Computed values

Compound & Case & Theory & Result \\
\hline
[Ti(H3SiO4)(OH)3(H2O)2](aq) & distorted octahedral, singlet, ligand bound by 1 O, protonated at O ×3; ligand, in any protonation state: silicate & B3LYP-D4/C-PCM with no outer waters & O-H bond length of the most positive H 0.971 Å; zero-point energy 358.0 kJ/mol; coordination number of Ti 6 \\
[Zr(NH3)(OH)4(H2O)](aq) & distorted octahedral, S = 0 & B3LYP-D4/C-PCM with no outer waters & O-H bond length of the most positive H 0.970 Å; zero-point energy 286.6 kJ/mol; coordination number of Zr 6 \\
[Cd(C2H6O7P2)(H2O)4](aq) & octahedral, singlet, ligand bound by 2 phosphoryl O, protonated at alcohol O and phosphoryl O ×2; ligand, in any protonation state: 1-hydroxyethane-1,1-diphosphonate & B3LYP-D4/C-PCM with no outer waters & O-H bond length of the most positive H 0.973 Å; zero-point energy 537.4 kJ/mol; coordination number of Cd 6 \\
[Zn(C2H7O7P2)(H2O)4]⁺ cation in water & octahedral, singlet, ligand bound by 2 phosphoryl O, protonated at alcohol O and phosphoryl O ×3; ligand, in any protonation state: 1-hydroxyethane-1,1-diphosphonate & B3LYP-D4/C-PCM with no outer waters & O-H bond length of the most positive H 0.976 Å; zero-point energy 572.0 kJ/mol; coordination number of Zn 6 \\
aqueous [LaCl(H2O)7]²⁺ & square antiprismatic, singlet & B3LYP-D4/C-PCM with no outer waters & O-H bond length of the most positive H 0.970 Å; zero-point energy 432.7 kJ/mol; coordination number of La 8 \\